{"formula": "Zn4MnS5", "sg": "P3m1", "case": "(11-20) surface", "xc": "DFT-r2SCAN", "surface formation energy [J/m^2]": 0.5}
{"formula": "Os₂Sn₃ (113) surface", "sg": "#116", "xc": "DFT-r2SCAN", "remark": "may be polar", "surface formation energy [J/m^2]": 1.5}
{"formula": "Li3FeSi2O7", "sg": "P63", "case": "(10-10) surface", "xc": "DFT-r2SCAN", "surface formation energy [J/m^2]": 1.1}
{"formula": "C6N4", "sg": "P21/c", "case": "(10-2) surface", "xc": "r2SCAN+D4", "surface formation energy [J/m^2]": 0.1}
{"formula": "ye'elimite (Ca₄Al₆O₁₂(SO₄))", "sg": "#217", "case": "(321) slab", "xc": "DFT-r2SCAN", "remark": "may be polar", "surface formation energy [J/m^2]": 1.3}
{"formula": "C₂ONSF (101) surface", "sg": "#29", "xc": "r2SCAN+D4", "surface formation energy [J/m^2]": 0.1}
{"formula": "Li3SrPd", "sg": "P21/m", "case": "(101) surface", "xc": "DFT-r2SCAN", "surface formation energy [J/m^2]": 0.5}
{"formula": "Fe₂Be (101) surface", "sg": "#140", "xc": "DFT-r2SCAN", "surface formation energy [J/m^2]": 2.6}
{"formula": "Zr2TiC2", "sg": "C2/m", "case": "(010) surface", "xc": "DFT-r2SCAN", "surface formation energy [J/m^2]": 1.7}
{"formula": "Cs₂S₃ (110) surface", "sg": "#36", "xc": "DFT-r2SCAN", "surface formation energy [J/m^2]": 0.1}
{"formula": "orthorhombic CaNbO₃ (110) surface", "xc": "DFT-PBEsol", "surface formation energy [J/m^2]": 1.4}
{"formula": "Cs₂TeO₄ (001) surface", "sg": "#62", "xc": "DFT-r2SCAN", "surface formation energy [J/m^2]": 0.2}
{"formula": "half-Heusler ScAuSn (111) surface", "xc": "DFT-r2SCAN", "remark": "may be polar", "surface formation energy [J/m^2]": 1.4}
{"formula": "paratellurite (TeO₂)", "case": "(201) slab", "xc": "DFT-r2SCAN", "surface formation energy [J/m^2]": 0.5}
{"formula": "Zr₃S (130) surface", "sg": "#86", "xc": "DFT-r2SCAN", "surface formation energy [J/m^2]": 1.6}
{"formula": "Mg₃Rh₄Pb (11-20) surface", "sg": "#166", "xc": "DFT-r2SCAN", "surface formation energy [J/m^2]": 1.6}